r²SCAN gives a substitutional Zr impurity at the Sn site in NiAs-type PtSn [P63/mmc] (1 in 16) a substitutional energy of -0.97 eV.
EV93 predicts that a 2D slab of HfPtS6Sn [P312] (1 layer) has an IP of 6.32 eV.
HSE06 predicts that As4In5P [Imm2] has an a-axis lattice constant of 4.287 angstrom, a unit cell dimension b of 21.44 angstrom, a c lattice constant of 6.058 angstrom, a density of 5.397 g/cm³, a nearest-neighbor distance averaged over all atoms of 2.609 angstrom and a shortest interatomic contact of 2.564 angstrom.
HSE12 gives a substitutional Ga impurity at the Zn site in Sc2YZn [P4/mmm] (1 in 8) a near-Fermi-level density of states (DOS, window half-width ≈ 0.4 eV) of 0.701 states/eV per atom.
TM gives the (110) HfMoNb2 surface [P4/mmm] (6.8 Å film) a WF of 4.57 eV.
BEEF-vdW predicts that a neutral native Co interstitial in CoLa6Zn2 [P-62m] (27-atom cell, from the pure elements) (remark: doubtful: it includes the strain energy of another functional's geometry) has an E_form of 0.44 eV.
GGA-PBEsol gives Be2HgZnTeSe3 [Cm] a ΔE_f of -0.42 eV/atom.
MACE-MPA-0 (machine-learned potential) gives the (100) Ge2Rh2Tb surface [I4/mmm] (8.2 Å film) an E_surf of 1.37 J m⁻².